DFT results

Mg2GeSiN4 in Pc
functional: PBE+D3
ΔEf: -1.07 eV atom⁻¹

orthorhombic CoFe2YH6 in Amm2
functional: DFT (PBEsol)
remark: doubtful: it includes the strain energy of another functional's geometry
ΔEf: -0.17 eV atom⁻¹

cubic ordered Ta3Sn0.5Ge0.5 in Pm-3
functional: PET-OMat-S (machine-learned potential)
ΔEf: -0.09 eV atom⁻¹

trigonal ordered Ge0.875Si0.125 in P3m1
functional: DFT-LDA
remark: doubtful: it includes the strain energy of another functional's geometry
ΔEf: 0.02 eV atom⁻¹

tetragonal ordered GaP0.8As0.2 in I-4m2
functional: PET-OMAD-S (machine-learned potential)
ΔEf: -0.38 eV atom⁻¹

tetragonal AlIn2PSb2 in I-4m2
functional: DFT-LDA
ΔEf: -0.15 eV atom⁻¹

trigonal Ni2CuO3 in P-3m1
functional: DFT (PBE)
remark: doubtful
ΔEf: -0.55 eV atom⁻¹

orthorhombic ordered CdS0.5Te0.25Se0.25 in Amm2
functional: WC
remark: doubtful: it includes the strain energy of another functional's geometry
ΔEf: -0.50 eV atom⁻¹

Li9Pb4 in P63/mmc
functional: r2SCAN meta-GGA
remark: doubtful: it includes the strain energy of another functional's geometry
ΔEf: -0.35 eV atom⁻¹

trigonal Ga2InN3 in P3m1
functional: PET-OMat-S (machine-learned potential)
ΔEf: -0.27 eV atom⁻¹

tetragonal TiBa3O5 in I4/mcm
functional: LAK
remark: doubtful: it includes the strain energy of another functional's geometry
ΔEf: -3.19 eV atom⁻¹

rhombohedral PtZnAs2 in R3m
functional: MACE-MPA-0 (machine-learned potential)
ΔEf: -0.07 eV atom⁻¹

cubic SnTi3C4 in P-43m
functional: DFT-LDA
ΔEf: 0.16 eV atom⁻¹

rhombohedral GaCuTe2 in R3m
functional: r2SCAN meta-GGA
ΔEf: -0.29 eV atom⁻¹
expt.: GaCuTe2 (I-42d): formation enthalpy = -168.2 kJ/mol

monoclinic Co3Rh3ScP4 in Pm
functional: DFT-LDA
remark: doubtful: it includes the strain energy of another functional's geometry
ΔEf: -0.92 eV atom⁻¹

rhombohedral ScBiSTe2 in R3m
functional: PBE+D3(BJ)
ΔEf: -0.88 eV atom⁻¹